Calculated properties

| compound | symmetry | method | remark | result |
|---|---|---|---|---|
| FrPtF6 | R-3m | r²SCAN | - | lowest ω_opt(Γ) (< 0 if imaginary) 45.59 cm⁻¹ |
| chlorine monofluoride | P21/c, monoclinic | mBJ | - | calculated E_g 4.21 eV |
| Pd2NbZr3 | P4/mmm, tetragonal | HSE06 | - | calculated E_g 0.00 eV |
| Hf4PdZn | Cmmm | r²SCAN | without LO-TO splitting | highest-frequency Γ mode without LO–TO splitting 173 cm⁻¹ |